Computed values

[RPBE ΔSCF on r2SCAN+rVV10 geometries] O-covered Ir(111) (0.25 ML, fcc sites, 2×2), surface Ir atom (bonded to 9 Ir, and to F of the adsorbate; 1.2 Å below the adsorbate-free surface's top heavy atom) beside reacted hexafluorobutadiene (split into F (on Ir) and C4F5 (on Ir and O)), coverage 0.98 per nm² (remark: its lab check passed, but had no case like this; other products may be lower): Fermi-referenced Ir 4f7/2 XPS binding energy calibrated to a single measured peak = 60.78 eV, ΔEB(Ir 4f7/2) relative to the substrate line = -0.02 eV